First-principles data

Calculations on PbTe (space group No. 63) with DFT-PBEsol yield an energy relative to the rock-salt phase of 41.50 meV per atom.